* gas-phase addition MoO$_{2}$(acac)2 + HCHO → Mo(HCOO)(acac)2(OH), acac: acetylacetonate: ωB97X-D3(BJ) Hirshfeld atomic charge q(Mo) in the product 0.78 e, partial charge on the reaction-site carbon of the product (Hirshfeld) 0.16 e